Calculated properties

Task: estimate the HSE06 (relaxed in HSE06) result for an H at an O vacancy site in amorphous In Nb oxide with In and Nb in the atomic ratio 5:1 (remark: a learned potential made the glass; not checked against measurements).
Answer: site-to-site variation (standard deviation) of the reaction energy per H, vacancy (q = 0) filled from H2 gas to give the filled vacancy (q = +1), Fermi level at CBM 0.38 eV and site-to-site variation (standard deviation) of the reaction energy per H, vacancy (q = +2) filled from H2 gas to give the filled vacancy (q = +1), Fermi level at CBM 0.25 eV

Task: estimate the HSE06 hybrid DFT result for an O vacancy holding one H in amorphous In-W-Zn oxide (In:W:Zn = 3:1:2) (remark: a learned potential made the glass; not checked against measurements).
Answer: site-to-site variation (standard deviation) of the reaction energy per H, vacancy (q = 0) filled from H2 gas to give the filled vacancy (q = +1), Fermi level at CBM 0.30 eV and site-to-site variation (standard deviation) of the reaction energy per H, vacancy (q = +2) filled from H2 gas to give the filled vacancy (q = +1), Fermi level at CBM 0.56 eV